Compound	Space group	Functional	Electrons per atom (filled shells, Ba 5p)	Band centre from the Fermi level (filled shells, Ba 5p) [eV]	Electrons per atom (filled shells, Sc 3d)	Band centre from the Fermi level (filled shells, Sc 3d) [eV]	Electrons per atom (filled shells, Ag 4d)	Band centre from the Fermi level (filled shells, Ag 4d) [eV]
Ba2ScAg3Bi4	#115	r2SCAN+rVV10	6.0	-14.60	1.8	-2.01	9.8	-5.38